Simulation summary

| crystal | symmetry | method | result | measured |
|---|---|---|---|---|
| wurtz-kesterite Ag₂ZnSiS₄ | - | DFT (PBE) | density 4.25 g/cm³; formation energy ΔEcp relative to the most competing phases -12 meV/atom; cohesive energy per atom 3.37 eV per atom | density 4.366 g/cm³ (monoclinic, calculated from X-ray cell) |
| Si₇C | I4̄2m, tetragonal | DFT (PBE) | density 2.49 g/cm³; cohesive energy per atom 4.87 eV per atom | - |
| K₂CuSb | Cmcm, orthorhombic | r²SCAN+rVV10 | density 3.45 g/cm³; formation energy ΔEcp relative to the most competing phases 30 meV/atom; cohesive energy per atom 2.58 eV per atom | - |
| ScMoO2(OH)2 | Fdd2 | r²SCAN+U | density 4.54 g/cm³; formation energy ΔEcp relative to the most competing phases 2 meV/atom | - |
| titanium difluoride | P4₂/mnm, tetragonal | r²SCAN+U | density 3.56 g/cm³; formation energy ΔEcp relative to the most competing phases 83 meV/atom | TiF2 (phase not stated): density 3.79 g/cm³ (powder, 298 K) |
| Nd₂ZnO₄ | I4̄m2, tetragonal | DFT (r2SCAN) | density 7.07 g/cm³ | - |
| NaBe₂BO₃F₂ | R3, rhombohedral | DFT (r2SCAN) | density 3.05 g/cm³; formation energy ΔEcp relative to the most competing phases 71 meV/atom; cohesive energy per atom 5.72 eV per atom | - |
| LuAuCd | P6̄2m, hexagonal | DFT (r2SCAN) | density 12.41 g/cm³; formation energy ΔEcp relative to the most competing phases -18 meV/atom; cohesive energy per atom 3.61 eV per atom; density of states at the Fermi level 0.57 per eV per atom | - |
| Sr₂VWO₆ | I4/m, tetragonal | r²SCAN+U | density 6.82 g/cm³; formation energy ΔEcp relative to the most competing phases 5 meV/atom | - |
| Ni3SiAs5 | P2/m | DFT (r2SCAN) | density 6.71 g/cm³; cohesive energy per atom 3.90 eV per atom; density of states at the Fermi level 0.284 per eV per atom | - |
| Np₃Zr₃Ru₄Pb₂ | P4/mmm, tetragonal | DFT (PBE) | density 11.90 g/cm³; formation energy ΔEcp relative to the most competing phases 90 meV/atom; cohesive energy per atom 5.83 eV per atom; density of states at the Fermi level 1.41 per eV per atom | - |
| Ni₂FeSbO₆ | R3, rhombohedral | r²SCAN+U | density 6.16 g/cm³; formation energy ΔEcp relative to the most competing phases 23 meV/atom | - |
| TiPtAs | P-62m | r²SCAN+rVV10 | density 11.11 g/cm³; formation energy ΔEcp relative to the most competing phases 185 meV/atom; cohesive energy per atom 5.47 eV per atom; density of states at the Fermi level 0.30 per eV per atom | - |
| Ca(OH)Cl·5H₂O | C2, monoclinic | r²SCAN+D3 | density 2.00 g/cm³ | - |
| BaTiSe3 | P63mc | r²SCAN+rVV10 | density 5.42 g/cm³; cohesive energy per atom 4.82 eV per atom | - |
| MnAl₂Te₄ | I4̄, tetragonal | r²SCAN+rVV10 | density 4.67 g/cm³; formation energy ΔEcp relative to the most competing phases -15 meV/atom; cohesive energy per atom 3.54 eV per atom | - |
| sodium hexafluoronickelate(III) | P2₁/c, monoclinic | r²SCAN+U | density 3.38 g/cm³; formation energy ΔEcp relative to the most competing phases -18 meV/atom | - |
| Ag₂AlSiO₄ | P1, triclinic | DFT (r2SCAN) | density 5.00 g/cm³; cohesive energy per atom 5.28 eV per atom | - |
| MnRh₂Zn | Fm3̄m, cubic | DFT (r2SCAN) | density 10.01 g/cm³; formation energy ΔEcp relative to the most competing phases -34 meV/atom; cohesive energy per atom 4.36 eV per atom; density of states at the Fermi level 0.60 per eV per atom | - |
| CoPO₃F | P6₃mc, hexagonal | r²SCAN+rVV10 | density 3.90 g/cm³; formation energy ΔEcp relative to the most competing phases 11 meV/atom; cohesive energy per atom 5.15 eV per atom | - |
| double perovskite Ca₂ScSbO₆ | - | DFT (r2SCAN) | density 4.68 g/cm³; formation energy ΔEcp relative to the most competing phases -54 meV/atom; cohesive energy per atom 5.74 eV per atom | - |
| LuNi₂H₆ | Fm3̄m, cubic | DFT (r2SCAN) | density 6.90 g/cm³; cohesive energy per atom 3.44 eV per atom; density of states at the Fermi level 0.154 per eV per atom | - |
| Cs₂MgAs₂ | Ibam, orthorhombic | r²SCAN+rVV10 | density 3.52 g/cm³; formation energy ΔEcp relative to the most competing phases 223 meV/atom; cohesive energy per atom 2.44 eV per atom | - |
| Li₃Co₃Cr₂O₈ | F222, orthorhombic | r²SCAN+U | density 4.99 g/cm³; formation energy ΔEcp relative to the most competing phases 48 meV/atom | - |